DFT results

| Formula | Symmetry | Case | Method | Result | observed |
|---|---|---|---|---|---|
| RbYO2 | R-3m, #166 | - | AFQMC on cohesion (against r2SCAN) | cohesive energy correction ΔE_coh from AFQMC 0.08 eV atom⁻¹ | - |
| CdZn2Te3 | Cc | - | r2SCAN+rVV10 | shear modulus 20 GPa; Young's modulus E 54 GPa | - |
| rhombohedral Bi2Te3 | - | (0001)-oriented surface | r2SCAN+rVV10 | VBM depth below vacuum 5.7 eV | Bi2Te3 (R-3m): ionisation energy = 5.3 eV (photoemission threshold) |
| SrBiMnFeO6 | R3, #146 | - | r2SCAN, by a search for non-collinear orders | total magnetization from a noncollinear calculation 0.00 μB per formula unit | - |
| Mg4TeSe3 | R3m | - | derived from diffusion Monte Carlo on cohesion (with LDA's fixed nodes) and from the RPA on formation and cohesion (on r2SCAN's orbitals) | RPA underestimation of the cohesive energy 0.21 eV atom⁻¹ | - |
| eta-carbide-type Ti4Ni2O | - | - | DFT-r2SCAN | bulk modulus B 170 GPa | - |
| ZnBeGe2N4 | I-4, #82 | - | the RPA on formation and cohesion (on r2SCAN's orbitals) | random-phase-approximation (RPA) formation energy -0.50 eV atom⁻¹; RPA cohesive energy 4.39 eV atom⁻¹ | - |
| Cs3Mg2Cl7 | I4/mmm | - | DFT-r2SCAN | net magnetization 0.0 μB per atom | - |
| NiCd | Fd-3m, #227 | - | DFT-r2SCAN | largest site-resolved magnetic moment 0.64 μ_B; saturation magnetization 0.18 T; unsigned degree of spin polarisation at E_F 23 %; ferromagnetic stabilization energy relative to the lowest competing magnetic order 14 meV per magnetic atom | - |
| Y2V3O9 | P21, #4 | - | r2SCAN+U | theoretical specific capacity for lithium insertion 28 mAh/g | - |
| 2H-WTe2 | - | (0001)-oriented surface | r2SCAN+rVV10 | VBM depth below vacuum 4.8 eV | - |
| CaPbTe2 | R-3m | (10-14) surface | r2SCAN+rVV10 | E_surf 0.4 J m-2 | - |